Simulation summary

Crystal  Case  Method  Remark  ΔE(free molecule + empty glass → pre-reaction complex) [eV]
amorphous SiCN:H with a hydrogen content of 39 at.% (simulation cell Si36N22C28H54)  reaction Si-N + HF → Si-F + H-N of one molecule with one Si-N bond, at one 1.72 Å bond taken as typical, where the attacked silicon bonds to 3 N and 1 C and the departing nitrogen to 1 H and 2 Si, making angles of 118° and 128° with the bond  r2SCAN on r2SCAN+rVV10 geometries  not checked against measurements; the glass is a bond-switching model  -0.27